| compound | symmetry | case | functional | remark | result |
|---|---|---|---|---|---|
| rhombohedral CuGeAsSe | R3m | - | r2SCAN+SOC | - | electronic DOS in a window of about ±0.2 eV centered on the Fermi energy 0.129 states/eV per atom |
| tetragonal Pt4BaB4 | I4/m | - | HLE17 | - | electronic DOS in a window of about ±0.4 eV centered on the Fermi energy 0.258 states/eV per atom |
| (101) tetragonal ZnCu2I4 surface | I-42m | 5.3 Å slab | HSE06 | - | ionization potential 6.3 eV |
| Cu3SbTe3Se | Cm | - | SG4 | doubtful: it includes the strain energy of another functional's geometry | mixing energy relative to Cu3SbSe4 and Cu3SbTe4 in the I-42m structure 5.599 meV atom⁻¹ |
| trigonal Cu2Ag | P3112 | - | PBEsol | - | formation energy from the elements 0.1 eV atom⁻¹ |
| rhombohedral Ga3Zn3Hf | R-3m | - | vdW-DF3-opt2 | - | electronic DOS in a window of about ±0.4 eV centered on the Fermi energy 0.293 states/eV per atom |
| orthorhombic Pd2Ag6Ru | Immm | - | PBEsol | - | magnetic moment 0.2 Bohr magnetons per atom |
| Ba3Cu2O6 | I4/mmm | - | PBEsol | - | electronic DOS in a window of about ±0.4 eV centered on the Fermi energy 0.734 states/eV per atom; VRH shear modulus G 48.44 GPa; Young's modulus (Voigt–Reuss–Hill average) 125.9 GPa; second-order elastic constant C11 167.6 GPa; second-order elastic constant C12 95.71 GPa; second-order elastic constant C13 62.01 GPa |
| RaSr3S4 | Cmmm | - | DD-PBE0 | - | theoretical widest DOS gap near the Fermi level EF 3.899 eV; theoretical energy gap between occupied and unoccupied states 3.899 eV |
| K2PdS2 | Cmc21 | (010) surface, 5.7 Å film | AM05 | doubtful: it includes the strain energy of another functional's geometry | E_surf 0.4 J/m2 |
| trigonal Sn3TiS6Se2 | P3m1 | - | HISS | - | theoretical widest DOS gap near the Fermi level EF 1.329 eV; theoretical energy gap between occupied and unoccupied states 1.329 eV |
| (001) orthorhombic TlI3 surface | Pnma | 9.6 Å slab | HSE06 | - | E_surf 0.0 J/m2 |
| (100) tetragonal MgCaSi2P4 surface | I-4 | 15.8 Å slab | optB88-vdW | - | ionization potential 5.6 eV |
| (101) tetragonal Mn3B2 surface | P4/mbm | 7.7 Å slab | EV93 | - | magnetic moment 0.9 Bohr magnetons per atom |
| triclinic In6PAs2Sb3 | P1 | indium-site lead (Pb_In) (site 5 of 6), substitution level 1/12 | LDA | - | theoretical energy gap between occupied and unoccupied states 0.000 eV |
| GeSiO4 | Pmmm | - | r²SCAN | - | volume 9 A^3/atom |